With HISS, we obtain for the (100) face of ZnInNO [Pca2_1] (5.9 Å film) an electron affinity of 3.71 eV.
With HISS, we obtain for the (010) face of InGaPAs [Pmm2] (18.3 Å film) an electron affinity of 4.04 eV.
Calculations on the (001) face of La2CrO6 [C2/c] (16.0 Å film) with BEEF-vdW yield an electron affinity of 3.46 eV.
Calculations on the (001) face of YAgSe2 [P-42_1m] (12.8 Å film) with r²SCAN yield an electron affinity of 3.55 eV.
Calculations on the (010) face of Cu2ZnSiS3Se [Cm] (14.8 Å film) with GGA-PBEsol yield an electron affinity of 4.09 eV.
Calculations on the (10-10) surface of La3BiSe2 [P-3m1] (7.6 Å film) with r²SCAN yield an electron affinity of 2.95 eV.
Calculations on the (010) surface of alpha-PbO2 [Pbcn] (8.9 Å film) with r²SCAN yield an electron affinity of 7.03 eV.
Calculations on the (100) face of Al3AsSb2 [I-4m2] (4.3 Å film) with HSE06 yield an electron affinity of 3.53 eV.